Computed values

According to optB88-vdW//rev-vdW-DF2, cleavage of EtCp from Al(N(CH$_3$)$_2$)2(EtCp)*, giving adsorbed Al(N(CH$_3$)$_2$)2* and EtCp*, on Al/Ru-terminated RuAl(110) (remark: this method puts whole depositions too far uphill; an adsorbate's ring lies on the surface, and has nearly left its metal) has a surface reaction energy ΔE, each adsorbate in its own cell of 0.19 eV. At the r2SCAN+rVV10//rev-vdW-DF2 level, Al(CH$_3$)$_3$* + WO$_2$Cl$_2$* → Al(CH$_3$)$_3$Cl* + WO$_2$Cl* on W(110) (remark: this method puts whole depositions too far uphill; a pose with a barely broken bond is lower; a bond is so stretched that an adsorbate may be little more than its pieces) shows a surface reaction energy ΔE, each adsorbate in its own cell of -0.77 eV. At the r2SCAN+rVV10//rev-vdW-DF2 level, CH$_3$CH(CH$_2$)CH$_3$* dissociating to CH$_3$C(CH$_2$)CH$_3$* + H* on Al/Cu-terminated θ-CuAl$_2$(101) (remark: not checked against measurements) shows a surface reaction energy ΔE, each adsorbate in its own cell of 0.52 eV. According to optB88-vdW//rev-vdW-DF2, the reaction N2H4* → 2 NH2* on Ru(0001) precovered with 5.9 Cl per nm² (1.02 nm² cell) (remark: not checked against measurements) has a surface reaction energy ΔE, each adsorbate in its own cell of -1.13 eV. According to rev-vdW-DF2, the reaction Pt(CH3)2(cod)* + O* → Pt(cyclo[CH2CH2CHCHCH2CHCHCH])(CH3)2* + OH* on Pt(111) (cod: 1,5-cyclooctadiene) (remark: this method puts whole depositions too far uphill; an adsorbate's ring lies on the surface, and has nearly left its metal) has a surface reaction energy ΔE, each adsorbate in its own cell of -0.44 eV. At the rev-vdW-DF2//r2SCAN+rVV10 level, the etch step (*Ge)(*GeF)2GeF + H(g) → (*GeF)2GeHF + *Ge• (H• breaking the Ge-Ge back bond) on Ge(110) covered by 1 ML F (one per top Ge atom) (surface area of 1.36 nm² per cell) (remark: not checked against measurements) shows an energy change from the separated reactants to the product of -1.52 eV. At the rev-vdW-DF2 level, the elementary step N$_2$H$_4$* → NH$_2$NH* + H* over Mo(321) in the presence of 1.2 adsorbed PhEt molecules per nm² (1.67 nm² cell, PhEt: ethylbenzene) (remark: not checked against measurements) shows a surface reaction energy ΔE, each adsorbate in its own cell of -1.23 eV. At the rev-vdW-DF2 level, the SiCl$_2$-elimination step cyclo[C(CH$_3$)(SiCl$_2$)CHCHCHCH]* → (MeCp)* + SiCl$_2$* on an Si-terminated HfSi(210) slab (cell axes ordered b < c < a) (remark: not checked against measurements) shows a surface reaction energy ΔE, each adsorbate in its own cell of -0.61 eV. At the rev-vdW-DF2//r2SCAN+rVV10 level, the etch step *GeCl2 + HCl(g) → *GeCl2-Cl + H (on 1 O) (HCl splitting its H-Cl bond; once the site has reacted with 2 HCl) on rutile-structured GeO$_2$ (110) surface without adsorbates (simulation cell of 1.07 nm²) (remark: not checked against measurements; other bonds change too; sensitive to the slab's thickness) shows an E$_{rxn}$ (product minus isolated reactants) of -0.63 eV. At the RPBE//r2SCAN+rVV10 level, the etch step (*Si)2(*SiI)SiI + F2(g) → (*Si)2SiIF + *SiIF (F2 breaking the Si-Si dimer bond) on Si(100)(2×1) with two I atoms per dimer (one on each Si) (simulation cell of 1.18 nm²) (remark: not checked against measurements; includes the strain of a crowded layer) shows a reaction energy at the most favourable site found (product relative to separated reactants) of -5.74 eV. At the PBE0-D3(BJ) on r2SCAN+rVV10 geometries level, the reaction La-O + HCl → La-Cl + H-O of one molecule with one La-O bond in amorphous La2Si2O7 (at one 2.46 Å bond picked as typical, with the attacked La bonded to 6 O, and the leaving O to 1 Si and 2 La at angles of 120° and 132° to the bond) (remark: the same calculation in r2SCAN+rVV10 missed its lab check on reaction energies; a learned potential made the glass; other bonds change too; the search is unsure in glasses with a metal; the molecule falls apart with no barrier) shows an energy change on reaction, starting from the free gas and the gas-free glass (negative when favoured) of 0.01 eV. According to optB88-vdW//rev-vdW-DF2, the surface reaction Al(C$_2$H$_5$)$_3$Br* → Al(C$_2$H$_5$)$_3$* + Br* on aluminum-terminated D023-ZrAl$_3$(110) (remark: this method puts whole depositions too far uphill) has a surface reaction energy ΔE, each adsorbate in its own cell of -0.42 eV. At the rev-vdW-DF2 level, SiHF* dissociation to SiH* + F* at the (100) surface of iridium (remark: not checked against measurements) shows a surface reaction energy ΔE, each adsorbate in its own cell of 0.20 eV. According to HSE06-D3(BJ)//r2SCAN+rVV10, the reaction O-ZrI3* + H2O → O-ZrI2(OH)* + HI (co-reactant's ligand exchange; following O-H* + ZrI4 → O-ZrI3* + HI; the grafted Zr is bonded to one O and one OH of the surface) on (101)-oriented alpha-cristobalite SiO$_2$ with a silanol number of 4.9 OH/nm2 (all single silanols) (in-plane supercell area of 1.63 nm²) (remark: not checked against measurements) has a reaction energy with reactants and products at infinite separation of 0.30 eV, a relative energy of the adsorbed product state before desorption (separated reactants = 0) of -0.28 eV and a gaseous product desorption energy of 0.57 eV. At the rev-vdW-DF2//r2SCAN+rVV10 level, the reaction N-SiH2(NHtBu)* + NH2 → N-SiH(NH2)(NHtBu)* + H (ligand's substitution by a radical; following N-H* + SiH2(NHtBu)2 → N-SiH2(NHtBu)* + tBuNH2; the grafted Si is bonded to one NH of the surface) on NH$_2$/NH-terminated β-Si$_3$N$_4$(0001) (6.0 NH$_2$ nm⁻², 6.0 NH nm⁻²) (A = 1.50 nm² per surface cell) (remark: not checked against measurements) shows an energy of the separated products relative to the separated reactants of -0.71 eV. At the optB88-vdW//rev-vdW-DF2 level, the reaction Hf(NH2)Br2* → Hf(NH2)Br* + Br* on Hf/N-terminated HfN(100) (remark: this method puts whole depositions too far uphill) shows a surface reaction energy ΔE, each adsorbate in its own cell of -0.11 eV. At the optB88-vdW//rev-vdW-DF2 level, the reaction ZrI* + H* → Zr* + HI* on Si-terminated ZrSi2(021) (axes c < a < b) (remark: this method puts whole depositions too far uphill) shows a surface reaction energy ΔE, each adsorbate in its own cell of 2.45 eV. According to optB88-vdW//rev-vdW-DF2, the elementary step Si$_3$H$_8$* → SiH$_3$SiH$_2$* + SiH$_3$* over the Si termination of NiSi$_2$(111) in the presence of preadsorbed nickel (15.6 atoms/nm²) (in-plane cell area 1.15 nm²) (remark: not checked against measurements; an adsorbate has partly split; it may split as it lands) has a surface reaction energy ΔE, each adsorbate in its own cell of -0.83 eV. According to optB88-vdW//rev-vdW-DF2, the reaction Ti(Cp)* + H* → Ti* + CpH* on Si/Ti-terminated Ti5Si3(0001) (remark: this method puts whole depositions too far uphill; the program warned about an electronic state) has a surface reaction energy ΔE, each adsorbate in its own cell of 2.03 eV. At the r2SCAN on r2SCAN+rVV10 geometries level, the reaction La-O + HCl → La-Cl + H-O of one molecule with one La-O bond in La$_2$O$_3$ in non-crystalline form (at one 2.82 Å bond picked as typical, with the attacked La bonded to 6 O, and the leaving O to 5 La at angles of 81°, 85°, 93° and 175° to the bond) (remark: the same calculation in r2SCAN+rVV10 missed its lab check on reaction energies; a learned potential made the glass; other bonds change too; the search is unsure in glasses with a metal; the molecule falls apart with no barrier; the attacked bond doesn't fully break) shows an energy change on reaction, starting from the free gas and the gas-free glass (negative when favoured) of -1.46 eV. According to optB88-vdW//rev-vdW-DF2, the H-loss step CH$_3$CHCH$_2$* → CH$_3$CHCH* + H* on the ScSi(010) slab (Sc/Si-terminated, bulk cell edges c < a < b) (remark: not checked against measurements) has a surface reaction energy ΔE, each adsorbate in its own cell of -0.06 eV. According to rev-vdW-DF2, *SiI$_2$CH$_3$ → *CH$_3$ + *SiI$_2$ on the Si-terminated (110) facet of Mo$_5$Si$_3$ (remark: not checked against measurements) has a surface reaction energy ΔE, each adsorbate in its own cell of -0.22 eV. At the r2SCAN+rVV10//rev-vdW-DF2 level, the surface reaction H$_2$O* → OH* + H* on the (111) face of rhodium at an initial methylcyclopentadienyl (MeCp) coverage of 1.9 nm⁻² (in-plane cell area 1.57 nm²) (remark: not checked against measurements; the slab's lower magnetic state isn't used) shows a surface reaction energy ΔE, each adsorbate in its own cell of -0.27 eV. At the ωB97M-V//r2SCAN+rVV10 level, the reaction H* + H* → H2(g) (recombinative desorption) at two bonded surface atoms (Ga-H and N-H) on otherwise clean GaN(10$\bar{1}$0) surface with a lone Si atom in the nearest same-kind top site that isn't bonded to the site (A = 1.32 nm² per surface cell) (remark: not checked against measurements) shows an E$_{rxn}$ to fully separated products of 2.02 eV, a reaction energy ΔE before by-product desorption, products adsorbed of 1.83 eV and a product desorption energy of 0.19 eV. According to rev-vdW-DF2, the reaction H2* + O* → OH* + H* on Si-terminated Mo3Si(110) precovered with 14.8 Si per nm² (in-plane cell area 1.35 nm²) (remark: not checked against measurements; the surface itself rearranges; the layer has a lower arrangement that the search missed) has a surface reaction energy ΔE, each adsorbate in its own cell of 0.52 eV. According to rev-vdW-DF2//r2SCAN+rVV10, the etch step *Ni + *Br → NiBr(g) (the Ni is an adatom, and takes Br from the terrace) on Ni(111) with 1.2 Br per nm² on its terrace (0.83 nm² cell) (remark: not checked against measurements; its electronic state is in doubt; the open-shell product is less sure) has a ΔE to the separated products of 3.45 eV and an E$_{des}$ of the gaseous product of 3.51 eV. According to HSE06-D3(BJ)//r2SCAN+rVV10, the etch step SOCl2(g) → Cl (on 1 Cu) + SOCl (on 3 Cu), with the surface's Cu-Cu and Cu-Cu formed, and Cu-Cu, Cu-Cu, Cu-Cu and Cu-Cu parted (SOCl2 breaking its S-Cl bond) on clean (111) facet of Cu$_2$O (simulation cell of 1.24 nm²) (remark: not checked against measurements; its electronic state is in doubt; the surface is metastable, as it has a lower form) has an E$_{rxn}$ (product minus isolated reactants) of -1.88 eV. According to PBE0-D3(BJ) on r2SCAN+rVV10 geometries, the reaction Si-C + HCl → Si-Cl + H-C of one molecule with one Si-C bond in hydrogenated a-SiCN containing 21 atom % H (Si$_{46}$N$_{32}$C$_{26}$H$_{28}$ supercell) (local geometry of one 1.94 Å bond selected for an energetically low transition state: target Si linked to 2 N and 2 C, outgoing C to 4 Si with back bonds at 85°, 91° and 134° to the reacting bond) (remark: the same calculation in r2SCAN+rVV10 missed its lab check on reaction energies; the glass is a bond-switching model; this glass's gap and easiest reactions may be those of defects) has an energy change on reaction, starting from the free gas and the gas-free glass (negative when favoured) of -0.14 eV. According to ωB97M-V//r2SCAN+rVV10, the ligand transfer F* + SiCl2(CH3)2 → Cl* + SiFCl(CH3)2, which hands Cl to the added Ga atom (originally bonded to 6 F) on GaF$_3$(01$\bar{1}$2) with one added GaF$_3$ unit (surface area of 2.01 nm² per cell) (remark: not checked against measurements; the product has a lower form) has a reaction energy from the strongest-bound state located to the separated products of 1.32 eV. At the rev-vdW-DF2//r2SCAN+rVV10 level, the ligand transfer O* + SO2Cl2 → O-SO2Cl* + Cl*, which hands Cl to a top Al atom (originally bonded to 3 O) on bare α-Al2O3(0001) (1.37 nm² cell) (remark: not checked against measurements; includes a rearrangement of the surface) shows an energy change from the separated reactants to the product of -2.44 eV. At the optB88-vdW//rev-vdW-DF2 level, the reaction iPr-dad* → CH3CH(CH3)NCHCNCH(CH3)CH3* + H* on Co/Si-terminated CoSi2(110) (iPr-dad: 1,4-diisopropyl-1,4-diazabutadiene) (remark: not checked against measurements) shows a surface reaction energy ΔE, each adsorbate in its own cell of -0.13 eV. According to r2SCAN+rVV10, the reaction Si-C + H2S → Si-SH + H-C of one molecule with one Si-C bond in silicon oxycarbide (amorphous, 9 at% C, 0 at% H, model formula Si$_{42}$C$_{10}$O$_{64}$) (typical-bond average, N = 3) (remark: this method missed its lab check on reaction energies; the glass is a bond-switching model; many such bonds gave no path) has an energy change on reaction, starting from the free gas and the gas-free glass (negative when favoured) of 1.11 eV.